Calculated properties

aqueous conversion of [WO(HO2)(H2O2)(O2)(OH)] (roughly pentagonal bipyramidal, singlet, ligand bound by 3 O and 2 OH, protonated at O and coordinated O ×2) to [WO(H2O2)(O2)2(H2O)] (pentagonal bipyramidal, singlet, ligand bound by 4 O and 1 OH, protonated at O and coordinated O), balanced by liquid water; ligand, in any protonation state: peroxide by PBE0-D3(BJ)/SMD//B3LYP-D4 with no outer waters (remark: not checked against measurements) → standard-state Gibbs free energy change (25 °C) 8.6 kJ/mol
(001)-oriented ferroelectric BaTiO3 film (P4mm) sandwiched between short-circuited TiN(001) electrodes, 17 cation planes thick, ending in BaO, rock-salt TiN strained to fit the film, abrupt single-domain model by TASK on r²SCAN+rVV10 geometries (remark: not checked against measurements; the electrode is strained by up to 6.1%; carriers spilled into the film in r2SCAN+rVV10, so barriers and fields reflect a pinned band edge, not the interface) → out-of-plane E-field in the film (negative if depolarizing) 1.5 MV/cm
dissociative (e,2e) reaction of gas-phase CBr3 leading to neutral CBr2 and the Br⁺ ion by CCSD(T)//ωB97X-D3(BJ) (remark: not checked against measurements) → 0 K thermochemical limit for the reaction 13.89 eV
a-Ga-Zn-O (cation ratio Ga:Zn = 2:1), O atom (neighbours Ga at 1.83 Å (which has 4 O), Ga at 1.91 Å (4 O), Zn at 1.93 Å (4 O)), sample 2, generated by quenching, no defect introduced by LAK ΔSCF on r²SCAN geometries (remark: not checked against measurements; a learned potential made the glass) → O 1s binding energy relative to the average for oxygen in the defect-free film -0.04 eV
F⁻-induced rupture of the Si–Si bond in the model silicon cluster SiH(SiH3)2-SiH3 in water with NH4⁺ present, 3 extra explicit H2O, [preassociated etchant] = 1 M, associative mechanism by ωB97M-V/SMD//B3LYP-D4 (remark: this method missed its lab check) → ΔEel(separated reactants → product complex) -71.1 kJ/mol
a-In-Ga-O (cation ratio In:Ga = 1:1), O atom (bonded to 2 In and 1 Ga; 3.21 Å from the defect) at an O vacancy (charge 0; the missing O was bonded to 1 In and 2 Ga; nearest metals Ga at 1.4 Å, Ga at 1.6 Å, In at 2.6 Å, In at 3.8 Å and In at 3.9 Å) by r2SCAN meta-GGA (remark: not checked against measurements; a learned potential made the glass; with the core hole its sign may differ) → initial-state O 1s core-level shift (CLS) from the mean O binding energy in the defect-free film 0.08 eV, O 1s binding energy shift in the initial-state approximation, relative to the same atom without the defect 0.24 eV
elementary step Ru(CH3C(O)CC(CH3)O)_ad → Ru_ad + CH3C(O)CC(CH3)O_ad on aluminum-terminated RuAl(100) by RPBE//rev-vdW-DF2 → barrier height from the adsorbed reactant to the transition state 0.64 eV
hafnium adatom on free-standing single-layer 1T-HfSe2 by HSE06 hybrid DFT (remark: depends on the cell's size; such values missed their lab check) → (-/2-) CTL above the VBM 1.52 eV, (-/2-) CTL below the CBM -0.16 eV, defect level ε(-1/-2) with respect to the vacuum level -4.62 eV
2H-MoSe2 [P63/mmc], Cr on Mo's site by r²SCAN+rVV10 (remark: this charge state isn't settled) → Q_Bader(Cr), q = 0 1.03 e
neutral Co atom interacting with a neutral Hf atom in vacuum, lowest state identified, atoms colliding head-on, vs. initial relative kinetic energy by scalar-relativistic CCSD(T) (remark: not checked against measurements) → minimum internuclear distance at a collision energy of 300 eV 0.838 Å
MoO2Cl2 adsorbed on the clean Mo(110) surface, intact molecule, surface coverage 0.89 nm^-2 by RPA@PBEsol//r²SCAN+rVV10 (remark: not checked against measurements; partly dissociated, with a bond stretched by over 18%; at best metastable, as a reacted form is lower in r2SCAN+rVV10) → electronic adsorption energy ΔE_ads, exothermic negative -4.75 eV
one Nb atom on free-standing monolayer 1H-WS2 with one S vacancy in the upper face, where it lands from above by r²SCAN+rVV10 → Bader charge of Nb 0.92 e, atomic moment of niobium by Hirshfeld analysis 0.90 μB, total magnetic moment 1 μB, nearest-neighbor Nb–W distance 2.64 Å, nearest-neighbor Nb–S distance 2.73 Å